Calculated properties

r2SCAN predicts that a dilute Au solute in Hf$_{5}$ZrN$_{6}$ (space group C2/m, monoclinic) has a dissolution energy of gold of 3.68 eV, a solution energy of Au referenced to its chemical potential at saturation of 3.70 eV and a relaxation volume of the Au solute of 4.4 Å³.
r2SCAN predicts that a dilute Au solute in Co$_{3}$Ga (space group P6$_{3}$/mmc, hexagonal) has a dissolution energy of gold of 0.29 eV, a solution energy of Au referenced to its chemical potential at saturation of 0.35 eV and a relaxation volume of the Au solute of 5.3 Å³.
r2SCAN gives a dilute Au solute in PtGe$_{64}$ (space group R-3m, rhombohedral) a dissolution energy of gold of 0.31 eV, a solution energy of Au referenced to its chemical potential at saturation of 0.31 eV and a relaxation volume of the Au solute of 10.5 Å³.
r2SCAN gives a dilute Au solute in Ti$_{3}$GaC (space group Cmcm, orthorhombic) a dissolution energy of gold of -1.05 eV, a solution energy of Au referenced to its chemical potential at saturation of 0.30 eV and a relaxation volume of the Au solute of 2.4 Å³.